Simulation summary

formula	symmetry	method	highest Γ-point phonon frequency of the simulation cell [1/cm]	highest spin moment of any atom [μ_B]
KNiCl₃	C2/m, No. 12	DFT (PBEsol)	341.4	1.397